DFT results

crystal  space group  method  remark  result
bismuth orthoborate  P2/c  r²SCAN  -  field gradient Vzz (Bi) 13.8 ×10²¹ V/m²; field gradient's asymmetry (Bi) 0.48; quadrupole coupling size (Bi) 141 MHz; highest NQR line (Bi) 23.0 MHz; field gradient Vzz (B) 3.09 ×10²¹ V/m²; field gradient's asymmetry (B) 0.20
Pd₂AuIn  Fm3̄m  HSE  -  computed band gap 0.00 eV
FrPd2F5  Imma  r2SCAN shifted to the HSE06 gap  -  refractive index at 589 nm (along a) 1.79; refractive index at 589 nm (along b) 1.91; refractive index at 589 nm (along c) 1.89
BaFe₄InO₇  P2₁  r2SCAN+U  -  effective density of valence states at 300 K 1.6e+21 per cm³; distance to the next valence band of its spin 0.00 eV; distance to the valence top of the other spin 0.02 eV
AgSnVO5  C2/c  r²SCAN  -  mean Bader basin volume (Ag) 19.0 Å³; mean Bader basin volume (Sn) 9.8 Å³; mean Bader basin volume (V) 7.5 Å³; mean Bader basin volume (O) 14.3 Å³
WMo₃Se₄S₄  P3m1  r2SCAN with spin–orbit coupling  -  valence spin splitting 0.00 meV; conduction spin splitting 3 meV
Ti₅Sn₃S  P6₃/mcm  r²SCAN  -  interband ε2 (0.5 eV) 59; interband ε2 (0.75 eV) 36; interband ε2 (1 eV) 32; interband ε2 (1.25 eV) 27; interband ε2 (1.5 eV) 23; interband ε2 (2 eV) 18
TaNbVRu  F-43m  r²SCAN  -  nearest neighbours (Nb–Ru) 2.73 Å; nearest neighbours (Nb–V) 2.73 Å; nearest neighbours (Ta–V) 2.73 Å
Y₇Pd₂Pt₂  Imm2  r²SCAN  -  energy of formation -0.83 eV per atom
thallium(III) chloride  C2/m  r2SCAN with spin–orbit coupling  -  valence spin splitting 0.00 meV; valence spin splitting coefficient α 0.00 eV Å; conduction spin splitting 0.00 meV; conduction spin splitting coefficient α 0.00 eV Å
TiTa3Ge2C2  P3m1  r²SCAN  -  states at the Fermi level per eV per atom of its element (Ti 3d) 0.94; states at the Fermi level per eV per atom of its element (Ta 5d) 0.57; states at the Fermi level per eV per atom of its element (Ge 4s) 0.026; states at the Fermi level per eV per atom of its element (Ge 4p) 0.30; states at the Fermi level per eV per atom of its element (C 2p) 0.078
CsTlAgTe2  C2/m  r2SCAN+rVV10  -  mean Bader charge (Cs) 0.78 e; mean Bader charge (Tl) 0.36 e; mean Bader charge (Ag) 0.14 e; mean Bader charge (Te) -0.64 e
Li₆NBr₃  P2₁/c  r²SCAN  -  distance to the next valence band 0.00 eV
La₂MgSn₈  P4/mmm  r²SCAN  -  permittivity at 633 nm (ε1) -18; permittivity at 633 nm (ε2) 19
Gd₃AlVS₇  P6₃  r²SCAN  -  mean spins with what they induce (Gd) 6.99 μB; mean spins with what they induce (V) 2.75 μB
Lu₂FeC₄  Ibam  r²SCAN  -  log moment slope with log volume 2.51; hydrostatic bulk modulus 160 GPa
Pt₂NiAl  Cmmm  r²SCAN  -  log moment slope with log volume 2.97; hydrostatic bulk modulus 220 GPa
LiCa₂IO₆  P2₁/c  r²SCAN  -  electrons per atom (filled shells, I 5p) 1.4; band centre from the valence band top (filled shells, I 5p) -5.63 eV; electrons per atom (filled shells, O 2p) 5.1; band centre from the valence band top (filled shells, O 2p) -1.86 eV
K₂PrSmS₄  P2/m  r2SCAN+rVV10  4f levels left out  computed least direct gap 2.53 eV
CaGaNbO₅  C2/c  r²SCAN  -  mean Bader basin volume (Ca) 12.7 Å³; mean Bader basin volume (Ga) 8.7 Å³; mean Bader basin volume (Nb) 8.8 Å³; mean Bader basin volume (O) 14.7 Å³
Cs₃Nb₂Cl₉  P6₃/mmc  r2SCAN+rVV10  -  electron density of states mass 11 m_e; effective density of conduction states at 300 K 8.7e+20 per cm³; distance to the next conduction band of its spin 0.00 eV; hole mass 4.6 m_e; hole density of states mass 4.3 m_e; effective density of valence states at 300 K 2.2e+20 per cm³
LaGaSe3  C2/m  r2SCAN+rVV10  -  gap slope with pressure -30.7 meV/GPa; computed gap slope with log volume 1.62 eV; computed least direct gap slope with log volume 1.89 eV; hydrostatic bulk modulus 52.7 GPa
CaYAgSe2S  Cmcm  r2SCAN with spin–orbit coupling  -  valence split off energy 0.19 eV; valence spin splitting 0.00 meV; valence spin splitting coefficient α 0.00 eV Å; conduction spin splitting 0.00 meV; conduction spin splitting coefficient α 0.00 eV Å
AgCrP₂Se₆  C2  r2SCAN+rVV10  -  site moments (Cr) 2.92 μB